First-principles data

r2SCAN+rVV10 gives the band of the antisymmetric Hf-Cl stretch of Cl bonded to Hf (one mode per cell) at the reacting site before the step O-HfCl3* + MeOH → O-HfCl2(OMe)* + HCl (earlier: HfCl4 binds at O-H and loses Cl as HCl) on α-cristobalite SiO2(101) surface with 4.9 single silanol groups per nm² (cell covering 1.6 square nanometres) a mean length of the stretching bonds of 2.367 Å and a Cartesian force constant between the bond's two atoms (along the bond) of 12.0 eV/Å².